Computed values

Within DFT-LDA, polar orthorhombic (Pca21) HfO2 with Si on 6.25% of the cation sites, with the dopants filling adjacent cation planes in turn, normal to the polar phase's c axis (stress-free, Hf30Si2O64 cell) (remark: not checked against measurements) is found to have a cell parameter a of 5.202 Å, a cell parameter b of 4.963 Å and a c lattice parameter of 4.985 Å.

N on O's site next to interstitial H in HfO2 (Pca21) (charge 0, at a 3-fold site of O, C1 symmetry, atom: the defect's N, with 1 H, 3 Hf and 1 O as neighbours) was studied in r2SCAN meta-GGA, where its Einstein wavenumber ν̃_E in the stiffest direction with the remaining atoms held fixed equals 929 cm-1, its Einstein wavenumber along the intermediate principal axis (all other atoms fixed) equals 704 cm-1 and its lowest vibrational wavenumber from the single-atom partial Hessian (all other atoms frozen) equals 521 cm-1.

Within HSE06-D3(BJ) on r2SCAN+rVV10 geometries, a bilayer of H-WSTe (S-W-Te from the bottom) on MoSe2 in AbA AcA stacking (sites lettered from the bottom, anions in capitals, strained to a common lattice) (remark: not checked against measurements) is found to have a potential step ΔV (upper minus lower vacuum) of 1494.7 mV.

A substitutional carbon impurity at the silicon site adjacent to an oxygen monovacancy (C_Si–V_O) in quartz (silicon dioxide) (No. 154) (charge -2, C1 symmetry, local vibrational mode: the only one, mostly of atoms other than the defect's C, in a phonon gap) was studied in r2SCAN meta-GGA (remark: its lab check passed, but had no case like this; the structure may be metastable in r2SCAN), where its harmonic isotopic shift Δν relative to ¹²C on ¹³C labeling of the defect's C atom equals -4.2 cm-1.